PET-OMAD-S (machine-learned potential) predicts that $\mathrm{Sn_{Ga}}$ in Sc$_2$Ru$_4$GaAl (P4/mmm, #123) (1 out of 4) has a ΔE$_{sub}$ of -0.17 eV.
DFT (r2SCAN) predicts that Ge substituting for Si in Zr5Si3N (P63/mcm) (1 in 12) has a ΔE$_{sub}$ of -0.03 eV.